Simulation summary

[r2SCAN] KIBr2 (P63/mmc): computed bandgap energy = 2.1 eV